compound & case & theory & remark & result \\
\hline
buckled-dimer Si₀.₅Ge₀.₅(100)p(2×2) surface without adsorbates & Al atom (bonded to 3 Cl, and to Ge of the surface) of intact adsorbed AlCl3, adsorbate coverage of 0.82 per nm² & r²SCAN+rVV10 & one random arrangement of the alloy & smallest bond length d(Al–Cl) 2.09 Å; longest Al–Cl bond length 2.36 Å; interatomic distance of the Al-Ge bond (adsorbate to substrate) 2.47 Å; perpendicular height above the outermost heavy atom of the adsorbate-free substrate 1.7 Å \\
O-covered W(110) (0.50 ML, threefold sites, 2×1) & C atom (in C6H14N; bonded to H, N and 2 C; C-N 1.51 Å, C-C 1.53 Å) of the adsorbed product of the step SiH3(NiPr2) → SiH3* + NiPr2*, adsorbate coverage of 0.88 per nm² & r²SCAN ΔSCF on r²SCAN+rVV10 geometries & its lab check passed, but had no case like this; the product may have lower forms & EB(C 1s) (EF = 0, calibrated to one experimental line) 284.95 eV \\
amorphous-phase Ga₂O₃ & Ga atom (bonded to 5 O at 1.89 to 2.06 Å), defect-free quenched configuration #7 & r²SCAN with semicore states & such values missed their lab check; a learned potential made the glass & ⁷¹Ga NMR quadrupolar coupling parameter C_Q 17.7 MHz \\
dissociation of adsorbed Si₂H₆ into adsorbed SiH₃SiH₂ and H on the F-covered, Si-terminated TaSi₂(101̄2) surface (15.7 F nm⁻²) & periodic surface cell of 1.53 square nanometres & rev-vdW-DF2 & this method missed its lab check on clean surfaces' barriers; the layer has a lower arrangement that the search missed; the surface itself rearranges; counts from the reactant's rearranged layer; the search may have missed a lower arrangement of the layer; may include a further rebuilding of the surface; it binds differently on the clean surface; the clean surface's value is doubtful & transition-state destabilization relative to the clean surface, both energies referenced to the gas (positive = less stable) 1.64 eV \\
the reaction Rh(hfac)(CO)2* → Rh(CO)2* + hfac* on Rh(111) precovered with 2.5 I per nm² & 1.57 nm² cell, hfac: hexafluoroacetylacetonate & harmonic transition-state theory on rev-vdW-DF2 & this method missed its lab check on clean surfaces' barriers; a ligand is bound by another atom than usual; the barrier may be too high, as the path starts above the reactants' lowest state & log10 kb (s⁻¹ per site, unit coverages) at 300 °C 3.8 \\
dissociation of adsorbed BH₂I into adsorbed BH₂ and I on Mo(111) & - & RPBE//rev-vdW-DF2 & no saddle was found on the path & activation energy along the proposed path, from the adsorbed reactant 0.02 eV \\
α-aluminum oxide & Zn_Al-Hᵢ, total spin moment of 1 μB in the +1 charge state and 0 μB in the 0 charge state & HISS & - & ΔQ (+1/0) 2.57 amu^½ Å; largest single-atom relaxation between charge states +1 and 0 0.25 Å \\
amorphous indium gallium zinc oxide with an atomic ratio of In:Ga:Zn = 3:1:1 & O atom (neighbours Ga at 1.88 Å (which has 5 O), Ga at 2.00 Å (5 O), In at 2.17 Å (6 O)), quenched, defect-free, sample ID 5, 1 eV broadening applied, energy calibrant: measured ZnO peak & LAK with a full core hole on r²SCAN geometries & not checked against measurements; a learned potential made the glass & O K-edge XAS peak cross-section (1st of 2 peaks) 1.41 Mb; O K-edge XAS intensity at the top of peak 2 of 2 (as a cross section) 0.69 Mb \\